* Bi adatom on freestanding monolayer 1T-SnS2: rev-vdW-DF2 (remark: its spin or shape changed in this method; such values missed their lab check) E(+/2+) - E_VBM -0.08 eV, E_CBM - E(+/2+) 1.56 eV, (+2/+1) charge transition level relative to the vacuum level -7.02 eV
* wurtzite ZnO in P63mc, vacancy of Zn, in its lowest form at each charge: DD-r²SCAN (remark: not checked against measurements) E(2−/−) - E_VBM 1.62 eV, pressure coefficient of the (-1/-2) charge transition level with respect to the valence band edge -6 meV/GPa, pressure coefficient of E_C − ε(-1/-2) 22 meV/GPa
* 3C-SiC in F-43m, no. 216, interstitial cobalt atom (Co(i)): G0W0@r²SCAN + r²SCAN relaxation energies (remark: a lower state may be missing; less sure for a partly filled d or f shell; a doubtful quasiparticle; not converged with the cell's size; not checked against measurements) E(−/0) - E_VBM 1.91 eV
* As2Se3 in C2/m, C on As's site, on the 4i site with 3 Se neighbours at a mean 2.47 Å: r²SCAN+rVV10 with HSE06 band edges (remark: this method missed its lab check) E(−/+) - E_VBM 0.74 eV, E_CBM - E(−/+) 0.32 eV
* ZrO2 in P42/nmc, C on O's site: r²SCAN with HSE06 band edges (remark: an unsure finite-size correction; the host's gap may be too narrow) E(2−/6+) - E_VBM 3.31 eV, E_CBM - E(2−/6+) 2.40 eV
* beta-Ga2O3 in C2/m, Ti on Ga's site next to interstitial O, in its lowest form at each charge: DD-r²SCAN (remark: not checked against measurements) E(−/+) - E_VBM 3.13 eV, pressure coefficient of the (+1/-1) charge transition level with respect to the valence band edge 13 meV/GPa, pressure coefficient of E_C − ε(+1/-1) 32 meV/GPa
* h-BN in P63/mmc, W on B's site: DD-RSH-CAM (remark: spin-orbit coupling matters here, and is left out; less sure for a partly filled d or f shell) E(2−/−) - E_VBM 6.20 eV, E_CBM - E(2−/−) 0.53 eV
* (CO)_S in free-standing monolayer 2H-MoS2: r²SCAN+rVV10 (remark: such values missed their lab check) E(2−/−) - E_VBM 2.39 eV, E_CBM - E(2−/−) -0.62 eV, (-1/-2) charge transition level relative to the vacuum level -3.77 eV
* Ge-I, interstitial hydrogen atom paired with a substitutional carbon atom (H(i)–C(Ge)), total magnetization (μB): 1 for q = 0, 0 for q = -1, metastable minimum for q = 0: DFT-HSE06 (remark: it has rearranged away from the named sites) E(−/0) - E_VBM 0.10 eV, E_CBM - E(−/0) 0.69 eV
* ferroelectric NbLiO3, aluminum incorporated on the niobium sublattice (AlNb): DD-RSH-CAM E(3+/4+) - E_VBM 1.91 eV, E_CBM - E(3+/4+) 4.38 eV
* diamond cubic Si, substitutional vanadium atom: r²SCAN with HSE06 band edges (remark: not converged with the cell's size; less sure for a partly filled d or f shell; this method missed its lab check) E(−/0) - E_VBM 0.53 eV, E_CBM - E(−/0) 0.61 eV
* Re on W's site in free-standing monolayer WSe2 (2H) under 2% biaxial compression: r²SCAN+rVV10 (remark: such values missed their lab check) E(0/+) - E_VBM 1.09 eV, E_CBM - E(0/+) 0.68 eV, (+1/0) charge transition level relative to the vacuum level -4.18 eV, E(−/0) - E_VBM 1.77 eV, E_CBM - E(−/0) 0.00 eV, (0/-1) charge transition level relative to the vacuum level -3.50 eV
* beta-Si3N4 in P63/m, no. 176, cerium incorporated on the silicon sublattice (CeSi): DD-RSH-CAM (remark: less sure for a partly filled d or f shell; the carriers may be the host's own; a charge may not be stable; not checked against measurements) E(3−/−) - E_VBM 6.43 eV, E_CBM - E(3−/−) 0.45 eV
* Al7GaN8 in Cm, no. 8, interstitial silicon atom (Si(i)), chemically ordered alloy: G0W0@r²SCAN + r²SCAN relaxation energies (remark: a lower state may be missing; an unsure finite-size correction; the host's gap may be too narrow; not converged with the cell's size; not checked against measurements) E(2+/4+) - E_VBM 2.40 eV, E(0/2+) - E_VBM 3.69 eV
* wurtzite AlN, native nitrogen interstitial (N(i)), most favourable atomic arrangement for each defect charge: DFT-r2SCAN (remark: not checked against measurements) E(0/+) - E_VBM 1.69 eV, pressure coefficient of the (+1/0) charge transition level with respect to the valence band edge -5 meV/GPa, pressure coefficient of E_C − ε(+1/0) 47 meV/GPa
* B-Ta2O5 in C2/c, B on Ta's site: DFT-HSE06 (remark: the host's gap is unsure) E(+/3+) - E_VBM 1.24 eV, E_CBM - E(+/3+) 3.52 eV
* ZrHfO4 in Pc, no. 7, oxygen–hafnium divacancy (VO–VHf), ordered alloy, ground-state structure in each charge state: DFT-HSE06 (remark: not checked against measurements) E(3−/2−) - E_VBM 5.01 eV, pressure coefficient of the (-2/-3) charge transition level with respect to the valence band edge 7 meV/GPa, pressure coefficient of E_C − ε(-2/-3) 4 meV/GPa
* hexagonal La2O3 in P-3m1, interstitial H: r²SCAN with HSE06 band edges (remark: r2SCAN misplaces the host's 4f levels; a lower state may be missing; a charge may not be stable; the host's gap may be too narrow) E(−/+) - E_VBM 3.21 eV, E_CBM - E(−/+) 2.07 eV
* extra Sr atom in organosilicate glass (SiCOH) with CH2 as a quarter of its bridges, cell average, taking the minimum-energy configuration from each cell: r²SCAN+rVV10 on r²SCAN geometries (remark: not checked against measurements; the glass is a bond-switching model) E(0/2+) - E_VBM 3.30 eV
* WO3 in P21/c, no. 14, arsenic incorporated on the tungsten sublattice (AsW): G0W0@r²SCAN + r²SCAN relaxation energies (remark: a lower state may be missing; the carriers may be the host's own; a charge may not be stable; the host's gap is unsure; the carriers probably lie mostly on the host's atoms; a doubtful quasiparticle; not converged with the cell's size; not checked against measurements) E(2+/3+) - E_VBM 0.12 eV
* α-BeO, boron incorporated on the beryllium sublattice (BBe), most favourable atomic arrangement for each defect charge: DFT-HSE06 (remark: not checked against measurements) E(−/+) - E_VBM 7.44 eV, pressure coefficient of the (+1/-1) charge transition level with respect to the valence band edge 24 meV/GPa, pressure coefficient of E_C − ε(+1/-1) 26 meV/GPa
* monoclinic HfO2 in P21/c, Si on Hf's site next to interstitial N, in its lowest form at each charge: DD-r²SCAN (remark: not checked against measurements) E(+/2+) - E_VBM 2.75 eV, pressure coefficient of the (+2/+1) charge transition level with respect to the valence band edge 9 meV/GPa, pressure coefficient of E_C − ε(+2/+1) -2 meV/GPa
* CuAu-ordered AlGaAs2 in P-4m2, no. 115, selenium incorporated on the arsenic sublattice (SeAs), chemically ordered alloy: HSE06 + a hydrogenic model with r²SCAN's band mass (remark: this method missed its lab check) E(0/+) - E_VBM 1.83 eV, E_CBM - E(0/+) 0.02 eV
* Al7ScN8 in Cm, no. 8, interstitial zinc atom (Zn(i)), chemically ordered alloy: DFT-HSE06 (remark: a lower state may be missing; not converged with the cell's size; a charge may not be stable; the host's gap may be too narrow; this method missed its lab check) E(−/0) - E_VBM 5.14 eV, E_CBM - E(−/0) 0.23 eV